Formula  System  Functional  Remark  Bader charge of the Zn atom [e]  Total Bader charge of the ligands [e]  Outward displacement of the Zn atom [Å]  Length of the Zn atom's shortest bond to the surface [Å]  Number of the Zn atom's remaining bonds to the surface
ZnF₂(110) plus one ZnF₂ unit  added Zn atom (originally bonded to 5 F) carrying 2 PMe3, 1.65 nm² cell  r2SCAN+rVV10  a state may be metastable  1.08  0.62  1.21  1.91  2
δ-ZnCl₂(100) surface  top Zn atom (originally bonded to 4 Cl) carrying 2 PEt3, 1.82 nm² cell  r2SCAN+rVV10  -  0.94  0.58  1.62  2.39  3